Formula	Symmetry	System	Functional	Remark	Result
tetragonal scheelite bismuth vanadium tetraoxide	-	vanadium-site Mn, on 1 of 4 sublattice sites	r²SCAN+rVV10	-	M_tot per cell 2 Bohr magnetons; maximum site-projected spin moment 1.565 Bohr magnetons
PdAg8	I4/mmm	neutral Ag vacancy (next to 10 Ag and 2 Pd), 27-atom cell	PBEsol	-	electronic density of states near the Fermi level (within about 0.4 eV) 0.271 states/eV per atom
rhombohedral Ge3C	R-3m	(11-20) surface, film thickness 9.1 Å	MACE-MPA-0 (machine-learned potential)	-	E_surf 0.39 J/m^2
tetragonal IrFeHf2	P4/mmm	-	r²SCAN+rVV10	-	electronic density of states near the Fermi level (within about 0.4 eV) 0.567 states/eV per atom; spin polarisation in the vicinity of the Fermi level 14.46 %; maximum site-projected spin moment 1.619 Bohr magnetons
tetragonal In2ZnPd3	P4/mmm	(1 0 1) surface, film thickness 9.0 Å	r²SCAN	-	electronic density of states near the Fermi level (within about 0.2 eV) 0.392 states/eV per atom
orthorhombic NbAgCs2S4	Fddd	(0 1 0) surface, film thickness 17.6 Å	HSE06	-	computed min. direct gap 2.699 eV
Fe3Al2Si	P63/mmc	-	MACE-MPA-0 (machine-learned potential)	without LO-TO splitting	ω_max(Γ) 395 1/cm
tetragonal Co4ScMgB4	P4/mmm	neutral antisite Co on the B sublattice (site 1 of 2), vs. pure elements, 40 atoms/cell	r²SCAN	-	energy of formation 2.22 eV